Crystal	Space group	Functional	Mass density [g/cm³]	E_hull (compound itself excluded from the hull) [meV atom⁻¹]	Cohesive energy (E_coh) [eV/atom]
orthorhombic CsSnBr3	-	r2SCAN+rVV10	4.30	0	3.09
GdBiI5Br	#2	r2SCAN+rVV10	5.35	27	3.06